Mg6NPAs2 (Fm-3m) | GGA-PBEsol | ΔE_f: -0.55 eV atom⁻¹
SnCdCa (#186) | GGA-PBEsol | theoretical density: 5.881 g cm⁻³ | average nearest-neighbour interatomic distance: 2.971 Å | a: 4.820 Å | c-axis lattice parameter: 7.611 Å | mean Ca-site bond distance (CN = 14): 3.445 Å
ordered In0.5Ga0.25Al0.25P0.75Sb0.25 (#8), (001) plane strained biaxially by -2% | optB88-vdW | mean atomic volume: 25.4 Å3/atom
Sc3LaO6 (#148) | PET-OMat-S (machine-learned potential) | G_H: 61.78 GPa | E_VRH: 159.5 GPa | elastic stiffness c11: 265.0 GPa | elastic stiffness c12: 118.9 GPa | elastic stiffness c13: 61.99 GPa | elastic stiffness c33: 173.1 GPa